Calculated properties

Formula; Space group; Case; Functional; Remark; Result
Fe9Co7; Pm-3m; -; DFT-r2SCAN; -; "plasma frequency 6.38 eV; rms Fermi velocity 9.35 ×10⁵ m/s; resistivity times mean free path 12.7 ×10⁻¹⁶ Ω m²; spin polarisation of current 89 %"
tetragonal Ni9AlSi2; P4/mmm; -; DFT-r2SCAN; -; "shear modulus 116 GPa; Young's modulus 297 GPa; Poisson ratio 0.28; density 8.00 g/cm³; hydrostatic bulk modulus 227 GPa; universal anisotropy index 0.41"
Hg2PaF6; P-31m; -; DFT-r2SCAN; -; formation energy -2.96 eV per atom
orthorhombic C6H12Cl2GeSe2; Cmc21; -; r²SCAN+rVV10; -; "electron density of states mass 2.3 m_e; effective density of conduction states at 300 K 8.8e+19 per cm³; distance to the next conduction band 0.11 eV; hole mass 0.56 m_e; hole density of states mass 4.6 m_e; effective density of valence states at 300 K 2.5e+20 per cm³"
tetragonal FeRu4Ga3; I4/mmm; -; DFT-r2SCAN; -; bulk modulus 231 GPa
K2LiNpSe4; P2/m; -; r²SCAN+rVV10; -; volume 27.4 Å³ per atom
monoclinic In2F3; C2/m; -; DFT-r2SCAN; -; "hole mass (at 12° from c) 0.39 m_e; hole mass (along b) 1.5 m_e; hole mass (at 12° from the normal to the bc plane) 4.5 m_e"
orthorhombic V3B3C; Cmcm; -; DFT-r2SCAN; -; "electrons per atom (filled shells, V 3d) 3.9; band centre from the Fermi level (filled shells, V 3d) -3.17 eV; electrons per atom (filled shells, B 2p) 2.6; electrons per atom (filled shells, C 2p) 3.3; band centre from the Fermi level (filled shells, C 2p) -4.54 eV"
tetragonal BaMnNiP2; I-4m2; -; DFT-r2SCAN; -; formation energy -0.93 eV per atom
orthorhombic ScPdAl3; Pnma; -; DFT-r2SCAN; -; formation energy -0.63 eV per atom
YRh2Si; P63/mmc; -; DFT-r2SCAN; -; formation energy -1.08 eV per atom
tetragonal Cs4InSbBr12; P4/mmm; -; r²SCAN+rVV10; -; "band centre from the valence band top (filled shells, Sb 5s) -10.51 eV; electrons per atom (filled shells, Sb 5p) 2.4; electrons per atom (filled shells, Br 4p) 5.4; band centre from the valence band top (filled shells, Br 4p) -1.60 eV"
orthorhombic La3CoSn2; Pnma; -; DFT-r2SCAN; -; "electrons per atom (filled shells, Sn 5s) 1.4; band centre from the Fermi level (filled shells, Sn 5s) -7.19 eV; electrons per atom (filled shells, Sn 5p) 3.0; band centre from the Fermi level (filled shells, Sn 5p) -1.78 eV"
Ca2Pt4AgSi3; P-4m2; -; DFT-r2SCAN; elastically unstable; "elastic constant (C11) 146 GPa; elastic constant (C12) 99.4 GPa; elastic constant (C13) 133 GPa; elastic constant (C33) 180 GPa; elastic constant (C44) 15.3 GPa; elastic constant (C66) -2.4 GPa"
rhombohedral Ca3EuI8; R-3m; -; r²SCAN with spin–orbit coupling; -; spin magnetisation 0.16 T
hexagonal Lu5Sn3; P63/mcm; -; DFT-r2SCAN; -; "field gradient Vzz (Sn) 10.5 ×10²¹ V/m²; field gradient's asymmetry (Sn) 0.02"
tetragonal Ta2PtAl; P4mm; -; DFT-r2SCAN; -; "electrons per atom (filled shells, Ta 5d) 4.0; band centre from the Fermi level (filled shells, Ta 5d) -2.11 eV; electrons per atom (filled shells, Pt 5d) 9.0; band centre from the Fermi level (filled shells, Pt 5d) -4.46 eV; electrons per atom (filled shells, Al 3p) 2.3; band centre from the Fermi level (filled shells, Al 3p) -4.35 eV"
orthorhombic Ni4InSb; Cmcm; -; DFT-r2SCAN; -; resistivity times mean free path along worst axis 24.1 ×10⁻¹⁶ Ω m²
orthorhombic PaON; Pnma; -; DFT-r2SCAN; -; "mean Bader charge (Pa) 2.79 e; mean Bader charge (O) -1.26 e; mean Bader charge (N) -1.52 e"
tetragonal Cs2SrPbBr6; P4/mmm; -; r²SCAN+rVV10; -; "field gradient Vzz (Cs) 0.022 ×10²¹ V/m²; field gradient's asymmetry (Cs) 0.00; quadrupole coupling size (Cs) 0.0019 MHz; highest NQR line (Cs) 0.0004 MHz; field gradient Vzz (Sr) 0.86 ×10²¹ V/m²; field gradient's asymmetry (Sr) 0.00"
orthorhombic V2Rh5Ir; Amm2; -; DFT-r2SCAN; -; "electrons per atom (filled shells, V 3d) 3.8; band centre from the Fermi level (filled shells, V 3d) -2.27 eV; electrons per atom (filled shells, Rh 4d) 8.2; band centre from the Fermi level (filled shells, Rh 4d) -3.28 eV; electrons per atom (filled shells, Ir 5d) 7.8; band centre from the Fermi level (filled shells, Ir 5d) -3.64 eV"
cubic MgRu2Sn; Fm-3m; 119Sn Mössbauer spectrum; DFT-r2SCAN; -; "isomer shift against CaSnO3 or SnO2 (Sn) 1.20 mm/s; quadrupole splitting (Sn) 0.00 mm/s"
Hf2ZrAu4Sn4; I-42m; -; DFT-HSE06; -; calculated band gap 0.61 eV
orthorhombic MgPdIr2O6; Cmmm; -; DFT-r2SCAN; -; bulk modulus 209 GPa